DFT results

Q: What does WC give for In4N3P (space group No. 8) (remark: doubtful: it includes the strain energy of another functional's geometry)?
A: The relative energy vs. Pm ordering is -0.893 meV atom⁻¹.

Task: estimate the rev-vdW-DF2 result for Pt2La3CaSi2 (space group No. 2) (remark: doubtful: it includes the strain energy of another functional's geometry).
Answer: relative energy vs. Pm ordering -0.360 meV atom⁻¹

Q: What does optPBE-vdW give for Pd2Cs4Te3Se (space group No. 36) (Cm ordering, 50% unlike pairs) (remark: doubtful: it includes the strain energy of another functional's geometry)?
A: The relative energy vs. Pm ordering is 2.327 meV atom⁻¹.

Task: estimate the HSE06 result for ZrMgK2Se3S (space group No. 1).
Answer: relative energy vs. Pm ordering 4.529 meV atom⁻¹